At the r2SCAN level, the bound S–vacancy pair, with the vacancy on the O site, in RuO<sub>2</sub> (ruthenium dioxide) (space group P4<sub>2</sub>/mnm) (S next to 3 Ru and 1 O) (remark: run without spin, though r2SCAN would give the crystal moments) shows a vibrational energy ħω of S in the fixed host (lowest of three modes) of 30 meV, a vibrational energy ħω of S in the fixed host (middle of three modes) of 60 meV and a vibrational energy ħω of S in the fixed host (highest of three modes) of 72 meV.